When zinc-blende BeTe is calculated with DFT-r2SCAN, the smallest principal value of the conduction-band effective mass tensor is 0.38 mₑ, the electron effective mass in the heaviest direction is 0.38 mₑ, the electron effective mass for density of states calculations is 1.07 mₑ, the vertical energy gap from the conduction band edge to the next band up is 0.64 eV, the closest approach in energy of the next band to the lowest conduction band in the vicinity of the CBM is 0.63 eV and the effective hole mass mh* along the direction of smallest mass is 0.41 mₑ.

We ran DFT-r2SCAN on CsGeI3 [R3m] and found that its formation energy is -0.9 eV/atom.